Computed values

| Formula | Space group | Case | expt. | Method | Remark | Enthalpy of formation [eV/atom] |
|---|---|---|---|---|---|---|
| Sr2TiRuO6 | I4/m | - | - | SevenNet-l3i5 (machine-learned potential) | - | -2.47 |
| MgTaCu4 | F-43m | - | - | DFT-PBEsol | - | 0.09 |
| RhCu2Al | P4/mmm | - | - | DFT-r2SCAN | - | -0.46 |
| CoBa2I6 | C2/m | - | - | SCAN+rVV10 | doubtful: it includes the strain energy of another functional's geometry | -1.63 |
| Cs4Bi3SbN4 | Cm | - | - | TM | doubtful: it includes the strain energy of another functional's geometry | -0.28 |
| CuAg | P4/nmm | - | - | vdW-DF3-opt1 | - | 0.06 |
| Ti6CuRu2Zn3 | Cmmm | - | - | DFT-HSE06 | - | -0.39 |
| SrCaGaSbO6 | I-4 | - | - | r2SCAN+D3(BJ) | - | -2.52 |
| CsBH4 | F-43m | - | CsBH4 (Fm-3m): formation enthalpy -264 kJ/mol (298 K) | PET-OMAD-S (machine-learned potential) | - | -0.41 |
| SrZn2Bi2 | P-3m1 | - | - | BEEF-vdW | - | -0.32 |
| NiCu3Ag2 | P-3m1 | - | - | MS2 | doubtful: it includes the strain energy of another functional's geometry | 0.17 |
| CsCu2Cl2I | P21/m | - | - | MACE-MPA-0 (machine-learned potential) | - | -0.99 |
| Ba2Rh | P63mc | - | - | BEEF-vdW | - | -0.23 |
| NiAs-type vanadium phosphide | - | started as NiAs type | formation enthalpy -255.2 kJ/mol (298 K) | RPA@r2SCAN | - | -0.84 |
| CdSc3Ag2 | P4/mmm | - | - | OFR2 | - | -0.29 |
| TiMg2 | P6/mmm | - | - | rSCAN | - | 0.24 |
| BaTiP2O8 | P-3m1 | - | - | r2SCAN+D3(BJ) | - | -2.98 |
| TaNi | P4/mmm | - | - | DFT-PBEsol | - | -0.17 |
| YBiO2Se | Cmcm | - | - | mBEEF | - | -2.15 |
| β-yttrium pyrosilicate | C2/m | - | - | DFT (LDA) | - | -3.63 |
| PdNiSi4 | R-3m | - | - | DFT-r2SCAN | - | -0.22 |
| Mg2Pd3Zn | P4/mmm | - | - | optB88-vdW | - | -0.69 |
| InBPSb | P21/m | - | - | OFR2 | - | 0.20 |
| TiMo2Si2C5 | R3m | - | - | optPBE-vdW | - | 0.03 |